Computed values

At the DD-RSH-CAM level, a Na substitutional on Ga (NaGa) in alpha-GaN shows a zero phonon line (electron capture at charge -1) of 2.00 eV, a relaxation energy (electron capture at charge -1) of 0.61 eV, a mean phonon energy (electron capture at charge -1) of 57 meV, a lower bound on the Huang Rhys factor (electron capture at charge -1) of 10.7, a classical barrier to nonradiative capture (electron capture at charge -1) of 0.78 eV and an emission peak if radiative (electron capture at charge -1) of 1.38 eV.
According to HSE06-D3(BJ)//r2SCAN+rVV10 with a ωB97M-V cluster correction, the etch step (*O)3SiF + H2O(g) + H2O(g) → (*O)2SiF(OH) + *OH + H2O(g) (H2O breaking the Si-O back bond, with a second H2O as the proton's relay) on noncrystalline SiO2 surface with 4.1 OH per 100 Å² (cleavage of the 1.61 Å bond of the Si initially coordinated by F at 1.58 Å and O at 1.60, 1.61 and 1.63 Å, cell area 1.45 nm²) (remark: r2SCAN+rVV10 missed its lab check on barriers; a higher saddle may lie on the way; one patch of a glass that a learned potential made; one site of one small amorphous model; other bonds change too; the reference surface relaxed to a lower form; the surface is metastable, as it has a lower form) has an activation barrier (from the adsorbed state) of 0.95 eV, a transition-state energy (relative to the separated reactants) of -0.18 eV and a reverse barrier (from the adsorbed products) of 1.61 eV.
At the HSE level, an Au substitutional on Zn (AuZn) in B4 ZnO (charge +2, spin 1/2, about Cs symmetry, nucleus: O with 3 Zn at 2.01 to 2.03 Å and 1 Au at 2.31 Å, with the most spin) shows a net p spin on the atom (in its PAW sphere) of 0.484 electrons.
At the r2SCAN with semicore states level, an O atom (bonded to 1 In, 1 Ga and 1 Zn at 1.83 to 2.04 Å) in low-density amorphous InGaZnO4 (4.75 g/cm³) (pristine, quenched model 2) (remark: such values missed their lab check; a learned potential made the glass) shows a quadrupole coupling C_Q of ¹⁷O of 5.30 MHz.
At the r²SCAN level, an O atom (bonded to 1 In and 2 Ga; 1.79 Å from the defect) at an O vacancy (charge +2; the missing O was bonded to 1 In and 2 Ga; nearest metals In at 1.8 Å, Ga at 1.9 Å, Ga at 2.2 Å, Ga at 3.5 Å and Zn at 3.7 Å) in amorphous oxide with a metal composition of In:Ga:Zn = 1:2:1 (remark: not checked against measurements; a learned potential made the glass; includes a lasting rearrangement of the glass; without the cell's charged background, about 0.2 eV higher per unit of positive charge; with the core hole its sign may differ) shows an initial-state O 1s binding-energy shift (relative to its element's mean in the defect-free film) of 0.11 eV and an initial-state O 1s binding-energy shift (relative to the same atom without the defect) of 0.11 eV.
According to r2SCAN+rVV10, rutile TiO2 with 1 Al for Ti and 1 interstitial H in 8 formula units (lowest arrangement found, (001) film at +2% biaxial strain, space group P1) (remark: not checked against measurements) has a mean bond length of Al of 1.926 Å, a shortest bond of Al of 1.886 Å, an effective coordination number of Al of 5.9, a largest displacement of Al from its ideal site of 0.02 Å, a mean bond length of Ti of 1.949 Å and a shortest bond of Ti of 1.805 Å.
According to r2SCAN-D4//ωB97X-D3(BJ), the gas-phase dissociative electron attachment e⁻ + SeMe(SH) → Se(SH)⁻ + CH3 (remark: not checked against measurements) has a thermochemical threshold energy at 0 K of 0.31 eV.
According to PBE0-D3(BJ)//ωB97X-D3(BJ), gaseous NiH(EtCp) (remark: the singlet is spin-contaminated, so the true gap may be twice this) has an energy of the singlet relative to the triplet of 35.5 kJ/mol.
At the rev-vdW-DF2 level, Cl on As's site in free-standing monolayer arsenene (buckled honeycomb) (remark: depends on the cell's size; the same atoms are lower as another defect; not checked against measurements) shows a formation energy when neutral (from Cl2 gas and solid As) of 0.17 eV and a formation energy when neutral (with As from the monolayer itself and the rest from the elements) of 0.29 eV.
According to LAK ΔSCF on r2SCAN geometries, an O atom (neighbours Ga at 1.77 Å (which has 4 O), Ga at 1.94 Å (3 O), Ga at 1.95 Å (6 O); 3.23 Å from the defect) at an O vacancy (charge 0; the missing O was bonded to 3 Ga; nearest metals Ga at 1.7 Å, Ga at 1.9 Å, Ga at 3.1 Å, Ga at 3.2 Å and Ga at 3.7 Å) in amorphous Ga2O3 (a-Ga2O3) (remark: not checked against measurements; a learned potential made the glass; includes a lasting rearrangement of the glass) has a core-level O 1s binding-energy shift (relative to its element's mean in the defect-free film) of -0.88 eV.
At the rev-vdW-DF2 level, the band of the rock of GeH3 bonded to Si (mixed with the motion of the slab's own bonds; 2 modes per cell) at the reacting site after the step GeH4(g) → GeH3* + H* (at the two atoms of one dimer (bare Si and bare Si)) on clean Si0.25Ge0.75(001)-2×1 (2.5 nm² cell) (remark: not checked against measurements; the product may have lower forms) shows an infrared intensity (per cell, field normal to the surface) of 1.1 km/mol.
At the r²SCAN level, a Zn atom (neighbours O at 1.90, 1.99 and 2.09 Å; H at 1.65 Å; nearest metal Zn at 2.77 Å; 1.65 Å from the defect) at an O vacancy holding one H (charge +1; as H on metal; the missing O was bonded to 1 In, 1 Ga and 2 Zn; nearest metals Zn at 2.0 Å, Zn at 2.0 Å, In at 2.5 Å, Ga at 2.9 Å and Ga at 3.2 Å) in amorphous oxide with a metal composition of In:Ga:Zn = 3:1:2 (remark: not checked against measurements; a learned potential made the glass; without the cell's charged background, about 0.2 eV higher per unit of positive charge; with the core hole its sign may differ) shows an initial-state Zn 1s binding-energy shift (relative to its element's mean in the defect-free film) of 0.53 eV and an initial-state Zn 1s binding-energy shift (relative to the same atom without the defect) of 0.49 eV.
According to r2SCAN on r2SCAN+rVV10 geometries, a C atom (in C3H9Si; bonded to 3 H and Si; one of 3 alike) of the adsorbed product of the step O-H* + SiMe3(NMe2) → O-SiMe3* + HNMe2 on hydroxylated anatase TiO2(001), with 4.7 terminal OH per nm² (coverage 0.78 per nm²) (remark: the real surface's full reconstruction is left out; the product may have lower forms) has a Bader charge of C (ground state) of -0.78 e, a Bader charge of C (with the core hole, counting its charge) of -1.42 e and an adsorbate's gain of Bader electrons with the core hole (which overstates the charge transfer) of 0.08.
According to PBE0-D3(BJ) on r2SCAN+rVV10 geometries, the reaction Ge-O + HF → Ge-F + H-O of one molecule with one Ge-O bond in non-crystalline GeO2 (at one 1.76 Å bond picked as typical, with the attacked Ge bonded to O at 1.74, O at 1.76, O at 1.76 and O at 1.77 Å, and the leaving O to 2 Ge at an angle of 126° to the bond) (remark: a learned potential made the glass) has a computed gap of the cell at Γ (before the molecule comes) of 5.71 eV and a computed gap of the cell at Γ (with the molecule beside it, before it reacts) of 5.71 eV.
According to scalar-relativistic r2SCAN, the isolated neutral Kr–W diatomic system (lowest-energy state found, separate α and β spatial orbitals) has an expectation value of S² (0.8 Å apart) of 2.01, an expectation value of S² (0.9 Å apart) of 2.01, an expectation value of S² (1 Å apart) of 2.03, an expectation value of S² (1.1 Å apart) of 0.00, an expectation value of S² (1.2 Å apart) of 0.00 and an expectation value of S² (1.3 Å apart) of 0.00.
At the r2SCAN+rVV10 level, free-standing α-Al2O3 in the corundum structure (R-3c, (11-20) slab, thickness = 3 cation layers) (clean slab, indexed to a 4.8 × 4.8 × 13.0 Å bulk cell) (remark: not checked against measurements; it may have no barrier to the lower form; only metastable) shows a spacing between cation layers 1 and 2 (counted from the surface, mean of both faces) of 2.363 Å.
According to PBE0-D3(BJ), the gas-phase reaction CrO2(NEtMe)2 → CrO2(NEtMe) + NEtMe has a Cr-N distance to the leaving ligand in the reactant of 1.801 Å, a total Wiberg-Mayer bond order to the leaving ligand of 0.92, a relaxed force constant of the bond that breaks of 380 N/m, a Bader charge on the leaving ligand in the reactant of -0.27 e and an electronic dissociation energy to unrelaxed fragments of 269 kJ/mol.
According to rev-vdW-DF2, adsorbed O3 on Rh(111) with preadsorbed CH2CHCH2 at 3.0 per nm² (cell cross-section 1.01 nm^2) (remark: includes a transfer of charge that depends on the cell, and is probably overstated; an adsorbed state may be short-lived; only a state on top of the layer, and a chemisorbed one may have been missed; it may split as it lands) has a longest O-O bond length within the adsorbate of 1.34 Å.
According to DD-PBE0 on HSE06 geometries, the complex formed by a vacancy and a H interstitial defect (V_C–H_i) in diamond (C) (charge -2, spin 1/2, about Cs symmetry, nucleus: C with 4 C at 1.48 to 1.55 Å, 1.48 Å from the atom with the most spin, mean of 2 alike, the higher in isotropic coupling's size of 2 such) has an isotropic ¹³C hyperfine coupling a of -14.0 MHz, an axial ¹³C hyperfine coupling b (A∥ = a + 2b) of 0.82 MHz and a net spin on the atom (in its Voronoi cell) of -0.004 electrons.
According to ωB97X-D3(BJ), gaseous Si(OMe)2(OEt)⁺ (singlet, cation of: ethoxodimethoxosilicon) has a Hirshfeld charge on the Si atom of 0.82 e, a Hirshfeld charge on each methoxo ligand of 0.05 e and a Hirshfeld charge on the ethoxo ligand of 0.08 e.
According to r2SCAN+rVV10, the 180° polarization domain wall on (21-30) in wurtzite-structure Ga0.500Sc0.500N (IDB* model, kink interval 2½ cells, step mechanism: kink motion, random configurations: 1, sites: 216) (remark: not checked against measurements) has a wall energy of 201 mJ/m².
At the PBE0-D3(BJ)//ωB97X-D3(BJ) level, gaseous SiMe3(NH2) (name: aminotrimethylsilane) (remark: not checked against measurements) shows a vertical ionization energy of 8.98 eV and an adiabatic ionization energy of 8.55 eV.
According to HSE06 on r2SCAN geometries, an In atom (bonded to 5 O at 2.10 to 2.27 Å) in amorphous oxide with a metal composition of In:Ga:Zn = 4:2:3 (pristine, quenched model 1) (remark: such values missed their lab check, which had only other elements; a learned potential made the glass) has a quadrupole coupling C_Q of ¹¹⁵In of -165 MHz.
According to ωB97M-V//ωB97X-D3(BJ), gaseous C5H5 (SMILES [C]1=CC=CC1) (remark: not checked against measurements) has an adiabatic electron affinity of 1.26 eV.
According to r²SCAN, Sb substituting for Si at the coincidence interface of B20 CoSi(001) with Ti-terminated TiN(111) (substituting for Si 1.0 Å from the interface plane, one solute atom per 1.15 nm², matched at 6:15 surface cells, rotated by 0°, TiN strained by 1.5% and -2.4%) (remark: not checked against measurements; an idealized interface, with no sites tried inside the TiN; the host has moments that may be an artifact; the interface was relaxed in a higher electronic state) has a segregation energy from a substitutional site in bulk CoSi (negative if bound) of -0.85 eV.
According to PBE0-D3(BJ)//ωB97X-D3(BJ), the gas-phase dissociative electron attachment e⁻ + AlF3(NCMe) → AlF3⁻ + MeCN (NCMe: acetonitrile) (remark: not checked against measurements) has a thermochemical threshold energy at 0 K of 0.31 eV.
At the ωB97X-D3(BJ) level, gaseous FeCl⁺ (quintet, cation of: iron monochloride) shows a Hirshfeld charge on the Fe atom of 1.01 e, a Hirshfeld charge on the Cl atom of -0.01 e, a Hirshfeld spin population on the Fe atom of 3.70 and a Hirshfeld spin population on the Cl atom of 0.30.
According to r2SCAN-D4//ωB97X-D3(BJ), the vapor-phase elimination of atomic I from WOI2 to give WOI (remark: not checked against measurements) has a bond dissociation energy at 0 K of 3.41 eV.
At the transition-state theory on r2SCAN+rVV10 level, the reaction Mo(NtBu)2(NMe2)2 → Mo(NtBu)(NMe2)2* + NtBu* (Mo(NtBu)2(NMe2)2 = bis(tert-butylimido)bis(dimethylamido)molybdenum) at a full inhibitor layer of ethanol (bound by EtOH → C2H5O* + ½ H2; 5.9 per nm²), less one molecule per cell, on bare Mo(110) (1.54 nm² cell, gas at 10 Pa) (remark: not checked against measurements; a higher saddle may lie on the way; a lower path may exist; a product has no bond to the surface, and might desorb; from a constrained structure, not a true saddle; the product can fall back, so it assumes a further step that takes 1 s; the reference layer relaxed to a lower form; with estimated vibrations) shows a log10 of the net rate per site in s⁻¹, ignoring competing reactions (150 °C) of -50.5, a log10 of the net rate per site in s⁻¹, ignoring competing reactions (250 °C) of -44.6 and a log10 of the net rate per site in s⁻¹, ignoring competing reactions (350 °C) of -40.5.
At the LAK on r2SCAN geometries level, SiGe (F-43m) with Ga on 6.25% of the Si sites (1.5×10²¹ cm⁻³) (ordered alloy, periodic array of neutral dopants, at the undoped r2SCAN lattice, no spin-orbit coupling) (remark: not checked against measurements) shows a band velocity relative to the undoped band's (corrected for the array's band folding, at the Fermi surface) of 1.01, a spectral weight kept by the unfolded band (at the Fermi surface) of 80 %, a share of the band on Ga (at the Fermi surface) of 8.2 % and a share of the band on the replaced atom before doping (at the Fermi surface) of 2.6 %.
At the B2GP-PLYP-D3(BJ)//ωB97X-D3(BJ) level, gaseous GeBr3I (name: tribromoiodogermane) (remark: not checked against measurements; probably a little low, as the bonds to iodine come out too short) shows a vertical electron affinity of 1.39 eV and an anion vertical detachment energy of 3.22 eV.
At the r²SCAN level, the 30° Shockley partial in SiC [F-43m] (Burgers vector 1/6⟨112⟩, line along ⟨110⟩, glide plane (111), core structure: shuffle set, without the glide set's core column, dipole array with cores 14 Å apart) (remark: not checked against measurements) shows a lowest change in an atom's Voronoi volume from the bulk (at the C core) of -4.0 % and a highest change in an atom's Voronoi volume from the bulk (at the C core) of 36.6 %.